Zr2TiCu (P4/mmm) by HSE → density of states within about 0.2 eV of the Fermi level 0.546 states/eV per atom, mean Fermi velocity 3.420 10⁵ m/s